With HSE06 hybrid DFT, we obtain for the (001) surface of NaSO2 in P2/c (14.4 Å film) a WF of 4.21 eV.